DFT results

crystal	space group	case	functional	remark	result
bare (010)-oriented β-Ga$_2$O$_3$ surface	-	band of the skeletal bend at Mo bonded to Cl and four O (mixed with the skeletal bend at Ga bonded to Cl and three O; one mode per cell) at the reacting site after the step MoO2Cl2 → MoO2Cl* + Cl*, 1.4 nm² per periodic cell	rev-vdW-DF2	not checked against measurements; other bonds also changed, which the equation doesn't show; the product may have lower forms; less sure, as it couples to atoms that were held	out-of-plane IR intensity per cell 14 km/mol
P-doped SnO$_2$ (P42/mnm, 2.08% of Sn sites substituted, 5.7×10²⁰ cm⁻³)	-	without spin-orbit coupling, periodic arrangement of neutral dopant atoms, undoped bulk r2SCAN cell dimensions	LAK on r²SCAN geometries	not checked against measurements	Fermi-surface band velocity as a fraction of the undoped band's, corrected for folding by the dopant superlattice 1.01; Fermi-surface spectral weight of the unfolded band 97 %; site-projected band weight on P (Fermi surface) 1.6 %; projected weight of the undoped band on the atom to be replaced, at the Fermi surface 1.2 %
MoI$_4$(ads) → MoI$_3$(ads) + I(ads) on MoSi$_2$(112) (tetragonal, Si termination, H precoverage 7.3 nm⁻²)	-	slab cell with a surface area of 1.24 nm²	r²SCAN+rVV10//rev-vdW-DF2	the same calculation in rev-vdW-DF2 missed its lab check on clean surfaces' barriers; the surface itself rearranges; the layer rearranges into a higher form than its reference, and a lower one may exist	transition-state energy relative to the gas-phase reactant -1.79 eV
surface-hydroxylated bixbyite-structured In$_2$O$_3$(111) bearing 3.4 bridge-bonded OH per nm²	-	O atom (in HO2; bonded to O, and to 2 In of the surface) of the adsorbed product of the step OH* + H2O2 → OOH* + H2O, surface coverage 0.56 nm⁻²	r²SCAN ΔSCF on r²SCAN+rVV10 geometries	not checked against measurements; the product may have lower forms; less sure, as electrons probably drifted into a level that the hole pulls down	O 1s binding energy shift relative to the O atom bonded to H and O in gas-phase H$_2$O$_2$ -4.57 eV; final-state effect on the O 1s CLS relative to gaseous H$_2$O$_2$ (O bonded to H and O) -3.27 eV
α-cristobalite SiO$_2$(101) with a single-silanol density of 4.9 nm⁻²	-	gain peak (mostly the bend of OH bonded to Hf and Si) in the infrared difference spectrum (after less before, reacting groups only, field normal to the surface, 20 cm-1 line width) of the step O-HfCl3* + HCOOH → O-HfCl2(O2CH)* + HCl (earlier: HfCl4 binds at O-H and loses Cl as HCl), 1.6 nm² per periodic cell	r²SCAN+rVV10	not checked against measurements; the product may have lower forms	infrared intensity per cell of a single line as high as the gain peak 110 km/mol
Si(110), with one H on each top Si atom	-	etch step (*Si)(*SiH)SiI2 → the surface without it + SiI2(g) (SiI2 leaving; once the site has reacted with 1 HI), 1.25 nm² cell	HSE06-D3(BJ)//r²SCAN+rVV10	r2SCAN+rVV10 missed its lab check on barriers	energy barrier 1.48 eV; ΔE‡_rev (adsorbed products → TS) 0.90 eV
IrSi	Pnma	Co migration by the interstitial mechanism, axes b < a < c	PBEsol on r²SCAN geometries	not checked against measurements	migration energy along [010] 2.34 eV; migration energy in the (100) plane 2.97 eV; migration barrier in all three dimensions 2.97 eV; formation energy of the highest transition state for Co migration, referenced to bulk Co 3.12 eV
amorphous In-Ga-Zn oxide (In:Ga:Zn = 2:3:1)	-	H atom (neighbours Ga at 1.64 Å (which has 3 O), In at 2.11 Å (5 O); nearest O at 2.74 and 2.84 Å) at an O vacancy holding two H (charge +2; as one H on metal and a hydroxyl; the missing O was bonded to 1 In and 2 Ga; nearest metals Ga at 1.9 Å, In at 2.1 Å, Ga at 2.5 Å, In at 3.1 Å and Ga at 3.5 Å)	HSE06 on r²SCAN geometries	such values missed their lab check, which had only other elements; a learned potential made the glass	²H QCC (C_Q) 0.072 MHz; asymmetry parameter of the nuclear quadrupole interaction 0.11